First-principles data

LDA gives Ti_Zr in face-centered cubic zirconium (1 of 27 replaced) a density of electronic states g(E) within roughly 0.4 eV on either side of the Fermi level of 1.508 states/eV per atom. MS-PBEl predicts that Va_Cu× in tetragonal Y2NiCuC in P4/mmm, #123 (supercell size: 30 atoms) has a density of electronic states g(E) within roughly 0.4 eV on either side of the Fermi level of 0.603 states/eV per atom. r2SCAN gives Pt_Pd (site 1 of 3) in orthorhombic Pd4NiCuSn2 in Pmmm, #47 (x_Pt = 6.25%) a density of electronic states g(E) within roughly 0.4 eV on either side of the Fermi level of 0.379 states/eV per atom. TASK gives tetragonal Sc2S in P4/nmm, #129 a density of electronic states g(E) within roughly 0.4 eV on either side of the Fermi level of 0.587 states/eV per atom. PBEsol predicts that Li_Ga in tetragonal ordered Sc3In0.5Ga0.5 in P4/mmm, #123 (1 of 4 replaced) has a density of electronic states g(E) within roughly 0.4 eV on either side of the Fermi level of 1.390 states/eV per atom. HSE06 gives a neutral Mo-on-Si antisite in MoRu2Si in P4/mmm (32-atom cell) a density of electronic states g(E) within roughly 0.4 eV on either side of the Fermi level of 0.407 states/eV per atom. LDA predicts that CrIr3 in Pm-3m has a density of electronic states g(E) within roughly 0.4 eV on either side of the Fermi level of 0.826 states/eV per atom, a spin polarization ratio near the Fermi energy of 32.79 % and a maximum atom-resolved spin moment of 1.465 μB. HSE06 predicts that Sc_i× in monoclinic Sc6InS4 in P21/m, #11 (supercell size: 44 atoms) has a density of electronic states g(E) within roughly 0.4 eV on either side of the Fermi level of 0.445 states/eV per atom.